Simulation summary

formula, space group, system, method, remark, result
BaSe(100)/monoclinic HfO₂(111̄) interface, -, -, r2SCAN+rVV10 with HSE06 band edges, -, VBO (BaSe relative to HfO₂) 2.40 eV; CBO (BaSe relative to HfO₂) -0.600 eV
"Al(111)/ErMg(110) interface, lattice match 3", -, -, r2SCAN+rVV10, -, ideal work of separation 2.25 J/m²; shortest nearest-neighbor distance across the interface 2.75 Å; work function of Al minus that of ErMg 0.324 eV
Hf9CdSn2, P4/mmm, -, GGA-PBEsol, -, volume 21 Å³ per atom
Fm-3m CaO(100) on R-3m RbHoSe2(11-20), -, -, r2SCAN+rVV10 with HSE06 band edges, 4f levels left out, VBO (CaO relative to RbHoSe₂) -1.65 eV; CBO (CaO relative to RbHoSe₂) 1.09 eV
GaF₃(101̄4)/cubic CuI(110) interface, -, -, r2SCAN+rVV10 with HSE06 band edges, -, VBO (GaF₃ relative to CuI) -6.46 eV; CBO (GaF₃ relative to CuI) -1.25 eV
P63/mmc PtSb(10-10) on Fm-3m SrO(100), -, -, r2SCAN+rVV10 with HSE06 band edges, this method failed a lab check: a barrier's change between two metals on one substrate, Schottky barrier height for electrons 2.87 eV; Schottky barrier height for holes 1.90 eV
MnFe₄CoRh₂, No. 99, "double counting: fixed, kelvin: 600", "r2SCAN+DMFT at 600 K with a fixed double counting, paramagnetic", -, energy gap from paramagnetic DMFT 0.0 eV; maximum single-axis long-lived local moment of the paramagnetic phase from DMFT 3.58 μ_B; largest DMFT instantaneous on-site magnetic moment (z component) 3.75 μ_B
HfTi3O, Pm-3m, -, GGA-PBEsol, -, ΔHf -1.1 eV per atom
"cubic ZnS(111)B/hexagonal Si₃N₄(0001) interface, lattice match 2", -, -, r2SCAN+rVV10 with HSE06 band edges, -, VBO (ZnS relative to Si₃N₄) 0.468 eV; CBO (ZnS relative to Si₃N₄) -1.92 eV
a-HfO₂/Be interface, -, -, r2SCAN meta-GGA, a learned potential made the glass; this method failed a lab check: effective work function on HfO₂, effective metal work function 3.50 eV
Sc₅Ti₆B₁₀C₆, No. 164, -, r2SCAN+rVV10, -, shear elastic modulus 195 GPa; Young's modulus (Y) 452 GPa
PtSe₂/WSi₂N₄ heterobilayer, -, -, HSE06 with r2SCAN's spin-orbit shift, -, calculated bandgap of WSi₂N₄ 2.73 eV; calculated bandgap of PtSe₂ 1.74 eV
zinc aluminate spinel, No. 227, -, HSE06 hybrid DFT, -, calculated band gap 6.0 eV
KDyS₂(101̄4)/InP(110) interface, -, -, r2SCAN+rVV10 with HSE06 band edges, 4f levels left out, VBO (KDyS₂ relative to InP) -1.33 eV; CBO (KDyS₂ relative to InP) 0.445 eV
PdCoO₂(011̄2)/hexagonal NbN(101̄0) interface, -, -, r2SCAN+rVV10, -, ideal work of separation 2.60 J/m²; shortest nearest-neighbor distance across the interface 1.98 Å; work function of PdCoO₂ minus that of NbN -0.476 eV
"trigonal SiO₂(101̄0)/SrCO₃(100) interface, lattice match 2", -, -, r2SCAN+rVV10 with HSE06 band edges, -, VBO (SiO₂ relative to SrCO₃) -1.68 eV; CBO (SiO₂ relative to SrCO₃) -0.217 eV
I41/a SrWO4(001) on I41/a SrMoO4(001), -, -, r2SCAN+rVV10 with HSE06 band edges, -, VBO (SrWO₄ relative to SrMoO₄) -0.0934 eV; CBO (SrWO₄ relative to SrMoO₄) 0.674 eV
Cs₂O(0001)/SrO₂(001) interface, -, -, r2SCAN+rVV10 with HSE06 band edges, -, VBO (Cs₂O relative to SrO₂) 3.42 eV; CBO (Cs₂O relative to SrO₂) 0.979 eV
Co₃CuSi₈, No. 123, -, r2SCAN meta-GGA, -, shear elastic modulus 80 GPa; Young's modulus (Y) 208 GPa
1L WSSe (Se side down) in contact with Au(111), -, -, r2SCAN+rVV10 with HSE06 band edges, "this method failed a lab check: a barrier's change between two contacts, against spectra", Schottky barrier height for electrons 1.10 eV; Schottky barrier height for holes 0.829 eV
Ho2Pt3Al9, Cmcm, -, r2SCAN meta-GGA, 4f levels left out, calculated band gap 0.0 eV
KBr(100)/CaO₂(001) interface, -, -, r2SCAN+rVV10 with HSE06 band edges, -, VBO (KBr relative to CaO₂) -0.312 eV; CBO (KBr relative to CaO₂) 0.0942 eV
"MgCl₂(0001)/GaS(0001) interface, lattice match 2", -, -, r2SCAN+rVV10, -, ideal work of separation 0.184 J/m²; shortest nearest-neighbor distance across the interface 3.51 Å; interfacial dipole -0.0142 eV
Fm-3m LiF(100) on Fm-3m BaS(100), -, -, r2SCAN+rVV10 with HSE06 band edges, -, VBO (LiF relative to BaS) -4.61 eV; CBO (LiF relative to BaS) 4.18 eV
P4/nmm BiOCl(001) on P21/m PbTi3O7(001), -, -, r2SCAN+rVV10, -, ideal work of separation 0.315 J/m²; shortest nearest-neighbor distance across the interface 3.01 Å; interfacial dipole 0.103 eV
Fm-3m Ir2P(100) on P42/nmc ZrO2(001), -, -, r2SCAN+rVV10, -, shortest nearest-neighbor distance across the interface 2.03 Å; interfacial dipole 0.173 eV
TiO₂(100) [P4₂/mnm]/GdTaO₄(010) interface, -, -, r2SCAN+rVV10 with HSE06 band edges, 4f levels left out, VBO (TiO₂ relative to GdTaO₄) 0.496 eV; CBO (TiO₂ relative to GdTaO₄) -1.73 eV
Y₂BiInTa₂O₁₂, No. 13, -, GGA-PBEsol, -, magnetic moment per atom 0.0 μ_B/atom
ZrTe₅ in bilayer form, -, -, r2SCAN+rVV10, -, out-of-plane interlayer stiffness 42.1 GPa/nm; shear stiffness Ks 5.17 GPa/nm; vertical gap between the layers' outermost atomic centres 2.05 Å
WSSe/MoSSe heterobilayer, -, -, r2SCAN+rVV10 with HSE06 band edges, this method failed a lab check: barrier for holes, VBO (MoSSe relative to WSSe) -0.355 eV
CuGaO₂(011̄2)/TiS₂(0001) interface, -, -, r2SCAN+rVV10 with HSE06 band edges, -, VBO (CuGaO₂ relative to TiS₂) -0.598 eV; CBO (CuGaO₂ relative to TiS₂) 1.23 eV
HfWC₂, No. 194, -, revTPSS, -, volume 11 Å³ per atom